| formula | symmetry | method | ΔEf [eV atom⁻¹] |
|---|---|---|---|
| monoclinic Al2 Er6 Ge7 | C2/m | r²SCAN | -0.80 |
| rhombohedral Al1 Sb1 Te1 Zn1 | R3m | r²SCAN | -0.41 |
| tetragonal B2 Fe5 Si1 | I4/mcm | r²SCAN | -0.27 |
| tetragonal Be1 Cu2 Ge1 Se4 | I-42m | r2SCAN+rVV10 | -0.42 |
| orthorhombic Se1 Si2 | Cmcm | r2SCAN+rVV10 | -0.20 |
| cubic C4 Ta1 Ti3 | Pm-3m | r²SCAN | -0.96 |
| orthorhombic Au2 Ba1 Ge1 Se4 | I222 | r2SCAN+rVV10 | -0.78 |
| cubic Ga1 Li2 Mg1 | F-43m | r²SCAN | -0.25 |